Computed values

GGA-PBEsol gives GaAl2N3 [P3m1, No. 156] (on the lattice of ScAl2N3) (remark: without LO-TO splitting) a highest Γ-point phonon frequency of 692 cm⁻¹.